First-principles data

clean NiSi(010) surface (indexed in Pnma with b as the shortest axis), surface Si atom (bonded to 5 Ni; level with the surface's top heavy atom; one of 4 alike) by r2SCAN+rVV10 (remark: the thin slab distorts; the surface is metastable, as it has a lower form) → shortest bond length Si-Ni 2.30 Å, longest bond length Si-Ni 2.62 Å